Computed values

B-type gadolinium oxide | PBEsol | avg. 1NN shell distance (Gd site) 2.351 Å